| crystal | space group | system | functional | conductivity effective mass along a at 300 K [m0] | conductivity effective mass along b at 300 K [m0] | c-axis conductivity mass at 300 K [m0] |
|---|---|---|---|---|---|---|
| zirconia | Pca2_1, #29 | CB electrons | PBEsol on HSE06 bands+SOC | 3.8 | 3.3 | 1.5 |